| crystal | space group | system | functional | remark | result |
|---|---|---|---|---|---|
| gas-phase dissociation Mg(OH)(OMe) → Mg(OH) + OCH3 | - | - | ωB97M-V//ωB97X-D3(BJ) | not checked against measurements | BDE at 0 K 4.06 eV |
| Ti atom inserted into amorphous Ru80P20 | - | geometry-optimized from the largest cavities, site average | r2SCAN | a learned potential made the glass | Bader charge of Ti at the saddle point of the lowest-barrier hop 1.42 e; Bader volume of Ti at the saddle point of the lowest-barrier hop 8.8 Å³; magnetic moment of Ti at the saddle point of the lowest-barrier hop 0.0 Bohr magnetons; distance between Ti and the closest neighboring atom at the saddle point of the lowest-barrier jump 2.40 Å |
| TiN | Fm-3m | A step (close-packed, with a square microfacet) on the N-ended (111) surface, unreconstructed, one layer high, from the vicinal (335) surface with terraces 9.5 Å wide, lowest-energy edge termination in PBEsol at midway chemical potentials, whose least coordinated atom is N with 3 neighbours, with 0.33 fewer N atoms per period than the crystal and its terraces would have | LDA on rescaled PBEsol geometries | the same calculation in r2SCAN+rVV10 missed its lab check; the unreconstructed terrace may be unstable against steps | step energy per repeat unit at the midpoint of the pure-element chemical potential limits -930 meV; step line energy at the midpoint of the chemical potential range bounded by the pure elements -314.6 meV/Å; step formation energy per period in the Ti-rich limit (μ_Ti of pure Ti) -1656 meV; step formation energy per period in the N-rich limit (μ_N of pure N) -204 meV |
| hydroxylated α-cristobalite SiO2(101) with 4.9 single silanols per nm² | - | reaction O-HfI3* + NH3 → O-HfI2(NH2)* + HI (co-reactant's ligand exchange; following O-H* + HfI4 → O-HfI3* + HI; the grafted Hf is bonded to one O and one OH of the surface), periodic surface cell, 1.63 nm² | ωB97M-V//r²SCAN+rVV10 | not checked against measurements | adsorption energy prior to reaction, negative for binding -1.24 eV; energy of the separated products relative to the separated reactants 0.85 eV; reaction energy at the most stable site found, from separated reactants to separated products 0.65 eV; energy of the adsorbed products relative to the separated reactants, before desorption 0.38 eV; product desorption energy 0.47 eV |